Computed values

- LaB2C2 (P4/mbm, tetragonal): PBEsol PBEsol orientation-averaged coefficient of linear thermal expansion α at 300 K in the full quasiharmonic approximation 5.3 ppm/°C, PBEsol thermal expansion mode cancellation ratio −α_neg/α_pos at 300 K 1 %
- NaLa3S4 (Pm-3m): PBEsol PBEsol orientation-averaged coefficient of linear thermal expansion α at 300 K in the full quasiharmonic approximation 10.8 ppm/°C, PBEsol thermal expansion mode cancellation ratio −α_neg/α_pos at 300 K 1 %
- Y-Hg-Tl-Pb compound YHgTlPb (P42/mmc, tetragonal): PBEsol PBEsol orientation-averaged coefficient of linear thermal expansion α at 300 K in the full quasiharmonic approximation 23.7 ppm/°C, PBEsol thermal expansion mode cancellation ratio −α_neg/α_pos at 300 K 0.0 %, PBEsol thermal expansion mismatch with 21 × 10⁻⁶/K (average linear coefficient at 300 K) 0.7 ppm/°C
- OsThBN (P4/nmm, tetragonal): PBEsol PBEsol orientation-averaged coefficient of linear thermal expansion α at 300 K in the full quasiharmonic approximation 5.9 ppm/°C, PBEsol thermal expansion mode cancellation ratio −α_neg/α_pos at 300 K 0.0 %, absolute value of the average CLTE at 300 K, calculated with PBEsol 5.7 ppm/°C